First-principles data

compound & functional & remark & log10 of the forward rate constant in s⁻¹ at 200 °C & log10 of the forward rate constant in s⁻¹ at 300 °C & log10 of the forward rate constant in s⁻¹ at 400 °C & log10(k$_{rev}$/s⁻¹) at 300 °C, per site at unit coverages \\
\hline
cyclo[C(CHCH)CHCHCHCHCH]* → cyclo[C(CHC)CHCHCHCHCH]* + H* on Mo(111) & harmonic transition-state theory on optB88-vdW//rev-vdW-DF2 & the same calculation in rev-vdW-DF2 missed its lab check on barriers & 8.8 & 9.6 & 10.1 & 4.0 \\
the reaction B2* → 2 B* on Al/Rh-terminated RhAl(110) & harmonic transition-state theory on optB88-vdW//rev-vdW-DF2 & the same calculation in rev-vdW-DF2 missed its lab check on barriers; the barrier may be too low, as DFT didn't follow the whole path & 4.2 & 5.8 & 6.9 & 1.7 \\